Calculated properties

alpha-Cu3V2O8 in P-1 by r2SCAN+U => lowest optical vibration 64 cm⁻¹
gamma-Si3N4 in Fd-3m by r²SCAN => bulk modulus 322 GPa [expt.: bulk modulus = 300 GPa (cubic spinel, isentropic, Birch-Murnaghan fit to shock data, zero-pressure density assumed, shock Hugoniot measurement)]
Li4CuNi3(PO4)4 in Pm by r2SCAN+U (remark: without LO-TO splitting) => top optical phonon 1129 cm⁻¹
CdGeO3 ilmenite by rev-vdW-DF2 => computed band gap 1.54 eV
IrO4Sc in P2/c, gap: HSE06, wavelength: 248, period: 100, width: 30, height: 150 by r2SCAN, with independent particles => film's refractive index n at 248 nm 2.44, film's extinction coefficient k at 248 nm 0.63
InS6Sc3 in R3 by strained cells' levels (r2SCAN, without spin-orbit coupling) => electrons' deformation potential 0.7 eV
BaK3Nb4O12 in Im-3m, (100) surface plane by r2SCAN+rVV10 => surface energy 1.21 J/m²
Ca3Cu2O5 in Immm by Meep, on r2SCAN with the gap of HSE06 => contrast of the mask's dense lines 100 %, mask's difference in best focus between two pitches 15.6 nm